Computed values

| crystal | method | shortest bond from adsorbate C to surface Pt [Å] | shortest bond from adsorbate O to surface Pt [Å] | C-H bond length within the adsorbate [Å] | C-C bond length within the adsorbate [Å] | longest C-O bond length within the adsorbate [Å] |
|---|---|---|---|---|---|---|
| CHC(O)O_ads on platinum (111) | rev-vdW-DF2 | 2.06 | 2.03 | 1.10 | 1.51 | 1.32 |